Simulation summary

[r2SCAN] Np2PuS6 in Immm: effective mass of electrons = 5.40 m₀
[r2SCAN+rVV10] sodium lanthanum cerium sulfide Na4La3CeS8 in R-3m: effective mass of electrons = 1.10 m₀
[r2SCAN+rVV10] cesium lanthanum terbium telluride Cs3La2TbTe6 in C2/m: effective mass of electrons = 0.53 m₀
[r2SCAN+rVV10] cesium sodium platinum arsenide CsNaPtAs2 in Cmcm: effective mass of electrons = 0.96 m₀
[r2SCAN] Ag1 C2 Li2 O6 in P-1: effective mass of electrons = 17.00 m₀
[r2SCAN+rVV10] C15H12N6O3Zn in P-1: effective mass of electrons = 11.00 m₀
[r2SCAN+U] Bi1 Mn1 O6 Sb1 in P-31c: effective mass of electrons = 1.40 m₀
[r2SCAN+U] magnesium manganese oxide MgMn4O8 in R-3m: effective mass of electrons = 1.50 m₀
[r2SCAN] alpha-Cu7PSe6: effective mass of electrons = 0.56 m₀
[r2SCAN] TlBa2Nb3O10 in P4/mmm: effective mass of electrons = 0.45 m₀
[r2SCAN+U] barium nickel oxide Ba6Ni5O15 in R32: effective mass of electrons = 4.90 m₀
[r2SCAN+rVV10] C6H12O4S in P2_1: effective mass of electrons = 1.60 m₀
[r2SCAN] copper zinc fluoride CuZnF4 in C2/c: effective mass of electrons = 26.00 m₀
[r2SCAN+rVV10] ruthenium tungsten telluride RuW2Te4 in P1: effective mass of electrons = 1.40 m₀
[r2SCAN+U] thallium bismuth manganese fluoride TlBiMnF6 in P-31c: effective mass of electrons = 2.70 m₀
[r2SCAN+U] CrPaZrO6 in P-31c: effective mass of electrons = 2.20 m₀
[r2SCAN+rVV10] lead chromium oxide Pb3CrO6 in Cmc2_1: effective mass of electrons = 1.90 m₀
[r2SCAN] caesium dodecaborate in Fm-3: effective mass of electrons = 0.57 m₀
[r2SCAN] FrK2PdF5 in P4/mbm: effective mass of electrons = 20.00 m₀
[r2SCAN+U+rVV10] Mo2Br8Cl in C2/m: effective mass of electrons = 13.00 m₀
[r2SCAN] tetragonal perovskite barium metatitanate: effective mass of electrons = 0.72 m₀ [experimental value: electron mass = 6.5 m_e (n-type)]
[r2SCAN+rVV10] C11H16ClN5O2 in Cc: effective mass of electrons = 15.00 m₀
[r2SCAN+rVV10] barium manganese thorium sulfide Ba3MnThS6 in R-3c: effective mass of electrons = 4.70 m₀
[r2SCAN] silver tantalum oxide AgTa2O6 in C2/m: effective mass of electrons = 2.30 m₀
[r2SCAN+rVV10] cesium potassium yttrium bromide Cs2KYBr6 in P2_1/c: effective mass of electrons = 3.00 m₀
[r2SCAN+rVV10] ordered RaTe0.5S0.5 in R-3m: effective mass of electrons = 0.43 m₀
[r2SCAN+rVV10] RbK2TlBr4 in P2/m: effective mass of electrons = 0.64 m₀
[r2SCAN+rVV10] potassium neodymium samarium selenide K3NdSm2Se6 in C2/m: effective mass of electrons = 0.53 m₀
[r2SCAN+rVV10] bismuth thiochloride in Pnma: effective mass of electrons = 0.60 m₀
[r2SCAN+rVV10] C7H6Cl4N2O2 in Cc: effective mass of electrons = 5.10 m₀
[r2SCAN+rVV10] C14H11ClN2OS in P-1: effective mass of electrons = 4.90 m₀
[r2SCAN] cesium cadmium aluminum fluoride CsCdAlF6 in Imma: effective mass of electrons = 0.61 m₀